DFT results

1. rhombohedral RhFeNi2O6 (R3): r2SCAN+U magnetisation 0.82 T, spin polarisation at Fermi level 100 %
2. monoclinic CrBi2K3Se6 (C2/m): r2SCAN+rVV10 distance to the next valence band of its spin 0.01 eV
3. EuPd(IO3)4 (P1): r2SCAN states at the Fermi level 0.41 per eV per atom
4. monoclinic Nb2TaTi5 (Cm): r2SCAN mean Bader basin volume (Ti) 13.3 Å³, mean Bader basin volume (Ta) 26.4 Å³, mean Bader basin volume (Nb) 23.5 Å³